DFT results

| Crystal | System | Functional | Remark | C_Q(²H) [MHz] | EFG asymmetry parameter η |
|---|---|---|---|---|---|
| amorphous In-Ga-Zn oxide (In:Ga:Zn = 4:2:3) | H atom (of a hydroxyl; nearest O at 0.982 and 1.96 Å; its O has Zn at 1.98 Å (which has 4 O), In at 2.17 Å (5 O), In at 2.58 Å (5 O)) at interstitial H (charge +1; as a hydroxyl; nearest metals Zn at 2.5 Å, In at 2.6 Å, In at 2.9 Å, In at 3.1 Å and Ga at 3.2 Å) | DFT (r2SCAN) | such values missed their lab check, which had only other elements; a learned potential made the glass | 0.245 | 0.06 |
| amorphous InGaZnO₄ | H atom (of a hydroxyl; nearest O at 0.969 and 2.42 Å; its O has Zn at 2.06 Å (which has 4 O), Zn at 2.07 Å (4 O), In at 2.24 Å (6 O)) at interstitial H (charge -1; as a hydroxyl; nearest metals Zn at 2.6 Å, Zn at 2.7 Å, In at 2.7 Å, In at 2.9 Å and Zn at 3.4 Å) | DFT (r2SCAN) | such values missed their lab check, which had only other elements; a learned potential made the glass; it may ionize in a larger cell; metals trap two of the electrons, and in HSE06 such forms are almost never as stable as charge +1 | 0.293 | 0.01 |
| non-crystalline Ga-Zn oxide of metal composition Ga:Zn = 1:5 | H atom (neighbours Ga at 1.59 Å (which has 3 O), Zn at 1.77 Å (3 O); nearest O at 2.73 and 2.84 Å) at an O vacancy holding two H (charge 0; as two H on metals; the missing O was bonded to 2 Ga and 1 Zn; nearest metals Ga at 1.7 Å, Zn at 1.9 Å, Ga at 2.9 Å, Zn at 3.4 Å and Zn at 3.6 Å) | DFT (r2SCAN) | such values missed their lab check, which had only other elements; a learned potential made the glass; includes a lasting rearrangement of the glass | 0.090 | 0.15 |
| amorphous multicomponent oxide with In, Ga and Zn cations in a mole ratio of 1:3:6 | H atom (neighbours Ga at 1.60 Å (which has 3 O), Zn at 2.22 Å (4 O); nearest O at 2.63 and 2.79 Å) at an O vacancy holding one H (charge +1; as H on metal; the missing O was bonded to 1 Ga and 3 Zn; nearest metals Ga at 1.7 Å, Zn at 2.1 Å, Zn at 2.4 Å, Zn at 2.8 Å and Zn at 3.3 Å) | DFT (r2SCAN) | such values missed their lab check, which had only other elements; a learned potential made the glass | 0.063 | 0.09 |
| amorphous multicomponent oxide with In, Ga and Zn cations in a mole ratio of 3:1:1 | H atom (neighbours Ga at 1.74 Å (which has 4 O), In at 1.91 Å (5 O); nearest O at 2.52 and 2.55 Å) at an O vacancy holding one H (charge +1; as H on metal; the missing O was bonded to 2 In and 1 Ga; nearest metals Ga at 1.6 Å, In at 2.2 Å, In at 2.6 Å, In at 3.2 Å and In at 3.6 Å) | HSE06 on r²SCAN geometries | such values missed their lab check, which had only other elements; a learned potential made the glass | 0.058 | 0.40 |
| amorphous multicomponent oxide with In, Ga and Zn cations in a mole ratio of 3:1:2 | H atom (of a hydroxyl; nearest O at 0.981 and 2.01 Å; its O has In at 2.17 Å (which has 6 O), In at 2.19 Å (5 O)) at interstitial H (charge -1; as a hydroxyl; nearest metals In at 2.6 Å, In at 2.7 Å, In at 3.0 Å, In at 3.0 Å and In at 3.1 Å) | LAK on r²SCAN geometries | such values missed their lab check, which had only other elements; a learned potential made the glass; the structure isn't a minimum in HSE06; it may ionize in a larger cell; metals trap two of the electrons, and in HSE06 such forms are almost never as stable as charge +1; includes a lasting rearrangement of the glass | 0.249 | 0.03 |
| amorphous multicomponent oxide with In, Ga and Zn cations in a mole ratio of 1:3:2 | H atom (of a hydroxyl; nearest O at 0.971 and 2.21 Å; its O has Ga at 2.05 Å (which has 5 O), Zn at 2.09 Å (4 O), Zn at 2.30 Å (5 O)) at interstitial H (charge -1; as a hydroxyl; nearest metals Zn at 2.4 Å, Zn at 2.5 Å, Ga at 2.5 Å, Zn at 2.8 Å and In at 3.1 Å) | DFT (r2SCAN) | such values missed their lab check, which had only other elements; a learned potential made the glass; metals trap two of the electrons, and in HSE06 such forms are almost never as stable as charge +1; includes a lasting rearrangement of the glass | 0.282 | 0.04 |
| amorphous multicomponent oxide with In, Ga and Zn cations in a mole ratio of 5:1:3 | H atom (of a hydroxyl; nearest O at 1.001 and 1.71 Å; its O has Ga at 1.96 Å (which has 4 O), In at 2.27 Å (6 O), In at 2.30 Å (6 O)) at interstitial H (charge +1; as a hydroxyl; nearest metals Zn at 2.4 Å, In at 2.6 Å, Ga at 2.6 Å, In at 2.8 Å and In at 3.1 Å) | HSE06 on r²SCAN geometries | such values missed their lab check, which had only other elements; a learned potential made the glass | 0.190 | 0.08 |